DFT results

r2SCAN with semicore states gives an O atom (bonded to 3 Ga at 1.85 to 1.97 Å) in In-Ga-O in the amorphous phase (In:Ga at. ratio 1:5) (defect-free, quenched sample 5) (remark: such values missed their lab check; a learned potential made the glass; the sign means little, as η is near 1) a ¹⁷O C_Q of -4.59 MHz. r²SCAN gives an O atom (bonded to 3 In; 3.94 Å from the defect) at interstitial H (charge +1; as a hydroxyl; nearest metals In at 2.4 Å, Zn at 2.5 Å, Zn at 2.6 Å, In at 2.6 Å and In at 2.6 Å) in a-InGaZnO (In:Ga:Zn = 3:1:1) (remark: such values missed their lab check; a learned potential made the glass) a ¹⁷O C_Q of 4.90 MHz and an asymmetry parameter η of the electric field gradient tensor of 0.80. LAK on r2SCAN geometries gives an O atom (bonded to 3 Ga; 3.63 Å from the defect) at interstitial H (charge +1; as a hydroxyl; nearest metals Ga at 2.4 Å, Ga at 2.5 Å, Zn at 2.5 Å, Ga at 2.6 Å and Ga at 3.4 Å) in Ga-Zn-O in the amorphous phase (Ga:Zn at. ratio 2:1) (remark: such values missed their lab check; a learned potential made the glass; includes a lasting rearrangement of the glass) a ¹⁷O C_Q of 5.38 MHz. LAK on r2SCAN geometries predicts that an O atom (bonded to 1 In, 1 Ga and 1 Zn; 3.75 Å from the defect) at interstitial H (charge +1; as a hydroxyl; nearest metals Zn at 2.3 Å, In at 2.4 Å, Ga at 2.6 Å, In at 2.6 Å and Ga at 2.8 Å) in a-InGaZnO (In:Ga:Zn = 1:2:1) (remark: such values missed their lab check; a learned potential made the glass) has a ¹⁷O C_Q of 5.07 MHz.